First-principles data

Within PBE0-D3(BJ)/SMD//B3LYP-D4, Si–O bond cleavage in Si(OH)₂F-OSi(OH)₃ (a cluster model of SiO₂) by OH⁻ in aqueous solution (associative pathway, 2 additional explicit waters, etchant concentration 1 mol/L) (remark: this method missed its lab check) is found to have a largest free energy barrier at 25 °C measured from the reactants or any preceding minimum of 40.9 kJ mol⁻¹ and a log10 of the per-bond transition state theory rate in s⁻¹ at 25 °C in 1 M etchant of 5.6.

the aqueous cleavage of the Si-Ge bond of SiH2F-GeH3 (a cluster model of SiGe) by water (3 further explicit waters, in pure water, associative path) was studied in LC-ωPBE-D3(BJ)/SMD//B3LYP-D4 (remark: this method missed its lab check; ωB97M-V's barriers for Ge and SiGe are far above those from measured etch rates), where its largest free energy barrier at 25 °C measured from the reactants or any preceding minimum equals 88.2 kJ mol⁻¹ and its log10 of the reaction rate per bond in 1/s from the Eyring equation for pure water at 25 °C equals -2.7.

H₂SO₄-mediated Si–N bond cleavage in the Si(NH₂)₃-NH₂ cluster model of SiN_x in water (explicit solvation by 3 extra waters, 1 molar etchant in preassociated form, associative channel) was studied in r²SCAN-D4/SMD//B3LYP-D4 (remark: this method missed its lab check; ωB97M-V's Si-N barriers are far below those from measured etch rates), where its ΔG‡(25 °C, largest rise from reactants or any earlier minimum, incl. off-path) equals 42.3 kJ mol⁻¹ and its per-bond log10 TST rate (rate in s⁻¹) for 1 M preassociated etchant at T = 25 °C equals 5.4.

Within r²SCAN-D4/SMD//B3LYP-D4, neutral In–O bond hydrolysis in In(OH)₂(H₂O)–OIn(OH)₂(H₂O) (In₂O₃ cluster model) in water (hydrolysis in pure water, 3 additional explicit water molecules) (remark: this method missed its lab check; the metal has fewer neighbors than in many solids, so may react far more easily than its film; the metal may hold too few waters; ωB97M-V's barriers on metals are below measured ones; forms with a further bridge, which can be much lower, were left out) is found to have a largest free energy barrier at 25 °C measured from the reactants or any preceding minimum of 37.9 kJ mol⁻¹ and a log10 of the reaction rate per bond in 1/s from the Eyring equation for pure water at 25 °C of 6.1.

Within ωB97M-V/C-PCM//B3LYP-D4, Y–O bond cleavage in Y(OH)₂(H₂O)-OY(OH)₂(H₂O) (a cluster model of Y₂O₃) by HF₂⁻ in aqueous solution (extra explicit H2O: 3, etchant: 1 mol/L, path: alternative to lowest found, mechanism: metal binds incoming group first) (remark: this method missed its lab check; the metal has fewer neighbors than in many solids, so may react far more easily than its film; the metal may hold too few waters; ωB97M-V's barriers on metals are below measured ones; forms with a further bridge, which can be much lower, were left out) is found to have a largest free energy barrier at 25 °C measured from the reactants or any preceding minimum of 66.5 kJ mol⁻¹.

Within r²SCAN-D4/SMD//B3LYP-D4, W–O bond cleavage in WO₂(OH)-OWO₂OH (a cluster model of WO₃) by OH⁻ in aqueous solution (1 further explicit water, etchant at 1 mol/L, hydrolysis) (remark: this method missed its lab check; the metal has fewer neighbors than in many solids, so may react far more easily than its film; the metal may hold too few waters; with so few waters the separated reactants lie too high, so the etchant seems too reactive; ωB97M-V's barriers on metals are below measured ones; forms with a further bridge, which can be much lower, were left out) is found to have a largest free energy barrier at 25 °C measured from the reactants or any preceding minimum of 11.5 kJ mol⁻¹ and a log10 of the per-bond transition state theory rate in s⁻¹ at 25 °C in 1 M etchant of 10.8.

Within PBE0-D3(BJ)/SMD//B3LYP-D4, the aqueous cleavage of the Si-O bond of SiF3-OSiH3 (a cluster model of SiO2) by water (helped by NH4⁺) (associative pathway, 3 additional explicit waters, etchant concentration 1 mol/L) (remark: this method missed its lab check) is found to have a largest free energy barrier at 25 °C measured from the reactants or any preceding minimum of 44.8 kJ mol⁻¹ and a log10 of the per-bond transition state theory rate in s⁻¹ at 25 °C in 1 M etchant of 4.9.

Within ωB97M-V/C-PCM//B3LYP-D4, Si-O cleavage by aqueous HF/CH3COOH in a Si(OH)₃-OSi(OH)₃ cluster representing SiO₂ (1 M pre-complexed etchant, +3 explicit H2O, associative route, alternative to the lowest route found) (remark: this method missed its lab check) is found to have a largest free energy barrier at 25 °C measured from the reactants or any preceding minimum of 58.4 kJ mol⁻¹.

Within PBE0-D3(BJ)/SMD//B3LYP-D4, the aqueous cleavage of the Ge-Ge bond of Ge(GeH3)(OH)2-GeH3 (a cluster model of germanium) by two HF (3 further explicit waters, etchant at 1 mol/L, its parts already together, an alternative to the lowest path found, direct path with no adduct) (remark: this method missed its lab check; ωB97M-V's barriers for Ge and SiGe are far above those from measured etch rates) is found to have a largest free energy barrier at 25 °C measured from the reactants or any preceding minimum of 147.3 kJ mol⁻¹.

the wet-etch reaction in which NH₃ in water breaks the Si-Si bond of silicon modeled as a Si(SiH₃)F₂-SiH₃ cluster (associative pathway, 3 additional explicit waters, etchant concentration 1 mol/L) was studied in DLPNO-CCSD(T)/CBS//B3LYP-D4 plus ωB97M-V/SMD solvation (remark: this method missed its lab check), where its ΔG‡(25 °C, largest rise from reactants or any earlier minimum, incl. off-path) equals 109.7 kJ mol⁻¹ and its log10 of the per-bond transition state theory rate in s⁻¹ at 25 °C in 1 M etchant equals -6.4.

Within ωB97M-V/C-PCM//B3LYP-D4, the aqueous cleavage of the Si-O bond of SiF3-OSi(CH3)3 (a cluster model of a silylated oxide or low-k film) by water (helped by H3PO4) (associative pathway, 3 additional explicit waters, etchant concentration 1 mol/L) (remark: this method missed its lab check) is found to have a largest free energy barrier at 25 °C measured from the reactants or any preceding minimum of 72.9 kJ mol⁻¹ and a log10 of the per-bond transition state theory rate in s⁻¹ at 25 °C in 1 M etchant of 0.0.

Within LC-ωPBE-D3(BJ)/SMD//B3LYP-D4, the aqueous cleavage of the Si-B bond of Si(OH)3-BH3⁻ (a cluster model of boron-doped silicon) by water (3 further explicit waters, in pure water, direct path with no adduct) (remark: this method missed its lab check) is found to have a largest free energy barrier at 25 °C measured from the reactants or any preceding minimum of 138.3 kJ mol⁻¹ and a log10 of the reaction rate per bond in 1/s from the Eyring equation for pure water at 25 °C of -11.4.

the aqueous cleavage of the Si-Si bond of Si(SiH3)(PH2)(OH)-SiH3 (a cluster model of silicon with phosphorus) by HF (with 3 extra explicit water molecules and 1 M etchant, via an associative route other than the lowest route identified) was studied in r²SCAN-D4/SMD//B3LYP-D4 (remark: this method missed its lab check), where its largest free energy barrier at 25 °C measured from the reactants or any preceding minimum equals 94.9 kJ mol⁻¹.

Within PBE0-D3(BJ)/SMD//B3LYP-D4, the aqueous cleavage of the Si-O bond of Si(CH2Cl)(OH)2-OSiH3 (a cluster model of a low-k film or a silane's monolayer) by OH⁻ (associative pathway, 3 additional explicit waters, etchant concentration 1 mol/L) (remark: this method missed its lab check) is found to have a largest free energy barrier at 25 °C measured from the reactants or any preceding minimum of 59.6 kJ mol⁻¹ and a log10 of the per-bond transition state theory rate in s⁻¹ at 25 °C in 1 M etchant of 2.3.

Within LC-ωPBE-D3(BJ)/SMD//B3LYP-D4, the aqueous cleavage of the Si-O bond of Si((CH2)3NH2)(OH)2-OSiH3 (a cluster model of a low-k film or a silane's monolayer) by water (3 further explicit waters, in pure water, associative path) (remark: this method missed its lab check) is found to have a largest free energy barrier at 25 °C measured from the reactants or any preceding minimum of 70.5 kJ mol⁻¹ and a log10 of the reaction rate per bond in 1/s from the Eyring equation for pure water at 25 °C of 0.4.

aqueous-phase scission of the silicon–nitrogen bond in Si(OH)₃-NHSi(CH₃)₃ (a molecular model for SiCN) by the F⁻ ion (associative pathway, 3 additional explicit waters, etchant concentration 1 mol/L) was studied in r²SCAN-D4/SMD//B3LYP-D4 (remark: this method missed its lab check; ωB97M-V's Si-N barriers are far below those from measured etch rates), where its largest free energy barrier at 25 °C measured from the reactants or any preceding minimum equals 53.1 kJ mol⁻¹ and its log10 of the per-bond transition state theory rate in s⁻¹ at 25 °C in 1 M etchant equals 3.5.

Within LC-ωPBE-D3(BJ)/SMD//B3LYP-D4, the aqueous cleavage of the Nb-N bond of NbO(OH)2-NHNbO(OH)2 (a cluster model of the oxidised surface of a nitride of Nb) by H3PO4 (3 further explicit waters, etchant at 1 mol/L, a path on which the metal first binds the new group) (remark: this method missed its lab check; another path, with a much lower barrier, may be taken instead; the metal has fewer neighbors than in many solids, so may react far more easily than its film; the metal may hold too few waters; ωB97M-V's barriers on metals are below measured ones; forms with a further bridge, which can be much lower, were left out) is found to have a largest free energy barrier at 25 °C measured from the reactants or any preceding minimum of 21.5 kJ mol⁻¹ and a log10 of the per-bond transition state theory rate in s⁻¹ at 25 °C in 1 M etchant of 9.0.

Si–Si scission by aqueous HF/H₃O⁺ in Si(OH)₃-SiH₃ (Si cluster model) (1 M pre-complexed etchant, +3 explicit H2O, associative route, alternative to the lowest route found) was studied in r²SCAN-D4/SMD//B3LYP-D4 (remark: this method missed its lab check), where its largest free energy barrier at 25 °C measured from the reactants or any preceding minimum equals 102.9 kJ mol⁻¹.

the aqueous cleavage of the Si-O bond of Si-OH at a corner of the cage Si4O6, whose other corners bear H (a cluster model of SiO2) by H3PO4 (associative pathway, 3 additional explicit waters, etchant concentration 1 mol/L) was studied in ωB97M-V/SMD//B3LYP-D4 (remark: this method missed its lab check), where its largest free energy barrier at 25 °C measured from the reactants or any preceding minimum equals 52.6 kJ mol⁻¹, its log10 of the per-bond transition state theory rate in s⁻¹ at 25 °C in 1 M etchant equals 3.6 and its per-bond log_10(k_TST/L mol⁻¹ s⁻¹) at 25 °C in the dilute limit equals 3.6.

Within LC-ωPBE-D3(BJ)/SMD//B3LYP-D4, the aqueous cleavage of the Si-O bond of Si(OH)3-OSi(OH)3 (a cluster model of SiO2) by water (4 further explicit waters, in pure water, an alternative to the lowest path found, associative path) (remark: this method missed its lab check) is found to have a largest free energy barrier at 25 °C measured from the reactants or any preceding minimum of 81.0 kJ mol⁻¹.

Within ωB97M-V/C-PCM//B3LYP-D4, the aqueous cleavage of the Si-O bond of Si(C2H5)(OH)2-OSiH3 (a cluster model of a low-k film or a silane's monolayer) by HF (associative pathway, 3 additional explicit waters, etchant concentration 1 mol/L) (remark: this method missed its lab check) is found to have a largest free energy barrier at 25 °C measured from the reactants or any preceding minimum of 75.8 kJ mol⁻¹ and a log10 of the per-bond transition state theory rate in s⁻¹ at 25 °C in 1 M etchant of -0.5.

the aqueous Ge(OH)₃-OSiH₃ + H₂SO₄ reaction (Ge–O cleavage, SiGe oxide cluster model) (explicit solvation by 3 extra waters, 1 molar etchant in preassociated form, associative channel) was studied in PBE0-D3(BJ)/SMD//B3LYP-D4 (remark: this method missed its lab check), where its largest free energy barrier at 25 °C measured from the reactants or any preceding minimum equals 40.9 kJ mol⁻¹ and its per-bond log10 TST rate (rate in s⁻¹) for 1 M preassociated etchant at T = 25 °C equals 5.6.

the aqueous cleavage of the Si-Si bond of Si(GeH3)2(OH)-SiH3 (a cluster model of SiGe) by HF2⁻ (3 further explicit waters, etchant at 1 mol/L, associative path) was studied in LC-ωPBE-D3(BJ)/SMD//B3LYP-D4 (remark: this method missed its lab check), where its largest free energy barrier at 25 °C measured from the reactants or any preceding minimum equals 96.7 kJ mol⁻¹ and its log10 of the per-bond transition state theory rate in s⁻¹ at 25 °C in 1 M etchant equals -4.2.

Within ωB97M-V/SMD//B3LYP-D4, the aqueous cleavage of the Si-O bond of Si(OSiH3)F2-OSiH3 (a cluster model of SiO2) by HO2⁻ (keeping its O-O bond) (3 further explicit waters, etchant at 1 mol/L, associative path) (remark: this method missed its lab check) is found to have a ΔG‡(25 °C, largest rise from reactants or any earlier minimum, incl. off-path) of 70.8 kJ mol⁻¹ and a log10 of the per-bond transition state theory rate in s⁻¹ at 25 °C in 1 M etchant of 0.4.

the aqueous cleavage of the Ge-Ge bond of GeH2(GeH3)-GeH3 (a cluster model of germanium) by H3PO4 (3 further explicit waters, etchant at 1 mol/L, direct path with no adduct) was studied in r²SCAN-D4/SMD//B3LYP-D4 (remark: this method missed its lab check; ωB97M-V's barriers for Ge and SiGe are far above those from measured etch rates), where its largest free energy barrier at 25 °C measured from the reactants or any preceding minimum equals 166.1 kJ mol⁻¹ and its log10 of the per-bond transition state theory rate in s⁻¹ at 25 °C in 1 M etchant equals -16.3.

Within ωB97M-V/SMD//B3LYP-D4, the aqueous oxidation of the Si-Si bond of SiH(GeH3)(SiH3)-SiH3 (a cluster model of SiGe) by HO2⁻ (3 further explicit waters, etchant at 1 mol/L, multistep oxidation) (remark: this method missed its lab check) is found to have a largest free energy barrier at 25 °C measured from the reactants or any preceding minimum of 48.1 kJ mol⁻¹, a log10 of the per-bond transition state theory rate in s⁻¹ at 25 °C in 1 M etchant of 4.4 and a per-bond log_10(k_TST/L mol⁻¹ s⁻¹) at 25 °C in the dilute limit of 4.4.

Within ωB97M-V/SMD//B3LYP-D4, Ge-Cl cleavage by H₃PO₄(aq) in Ge(OH)₃-Cl (associative pathway, 3 additional explicit waters, etchant concentration 1 mol/L) (remark: this method missed its lab check) is found to have a largest free energy barrier at 25 °C measured from the reactants or any preceding minimum of 26.9 kJ mol⁻¹, a log10 of the per-bond transition state theory rate in s⁻¹ at 25 °C in 1 M etchant of 8.1 and a per-bond log_10(k_TST/L mol⁻¹ s⁻¹) at 25 °C in the dilute limit of 8.1.

Within PBE0-D3(BJ)/SMD//B3LYP-D4, H₂O₂-mediated oxidation of the SiGe model compound Si(GeH₃)₂(SiH₃)–H at the Si–H bond in water (3 extra explicit H2O, [etchant] = 1 M, one-step oxidation, not the lowest path found) (remark: this method missed its lab check) is found to have a largest free energy barrier at 25 °C measured from the reactants or any preceding minimum of 138.8 kJ mol⁻¹.

the aqueous cleavage of the Ge-N bond of Ge(OH)3-NHGe(OH)3 (a cluster model of the oxidised surface of a nitride of Ge) by OH⁻ (3 further explicit waters, etchant at 1 mol/L, associative path) was studied in LC-ωPBE-D3(BJ)/SMD//B3LYP-D4 (remark: this method missed its lab check), where its largest free energy barrier at 25 °C measured from the reactants or any preceding minimum equals 24.7 kJ mol⁻¹ and its log10 of the per-bond transition state theory rate in s⁻¹ at 25 °C in 1 M etchant equals 8.5.

Within ωB97M-V/SMD//B3LYP-D4, aqueous-phase scission of the tin–oxygen bond in Sn(OH)₃-OSn(OH)₃ (a molecular model for SnO₂) by the F⁻ ion (3 further explicit waters, etchant at 1 mol/L, a second alternative to the lowest path found, a path on which the metal first binds the new group) (remark: this method missed its lab check; the metal has fewer neighbors than in many solids, so may react far more easily than its film; the metal may hold too few waters; ωB97M-V's barriers on metals are below measured ones; forms with a further bridge, which can be much lower, were left out) is found to have a largest free energy barrier at 25 °C measured from the reactants or any preceding minimum of 53.2 kJ mol⁻¹.

aqueous-phase silicon–oxygen bond scission by HF₂⁻ in silicon oxynitride modeled as the Si(NH₂)₂(OH)-OSiH₃ cluster (with 3 extra explicit water molecules and 1 M etchant, via an associative route other than the lowest route identified) was studied in ωB97M-V/C-PCM//B3LYP-D4 (remark: this method missed its lab check), where its largest free energy barrier at 25 °C measured from the reactants or any preceding minimum equals 72.6 kJ mol⁻¹.

Within PBE0-D3(BJ)/SMD//B3LYP-D4, Si–O scission in Si(OH)F₂-OH by HF(aq) (associative pathway, 3 additional explicit waters, etchant concentration 1 mol/L) (remark: this method missed its lab check) is found to have a largest free energy barrier at 25 °C measured from the reactants or any preceding minimum of 33.8 kJ mol⁻¹ and a log10 of the per-bond transition state theory rate in s⁻¹ at 25 °C in 1 M etchant of 6.9.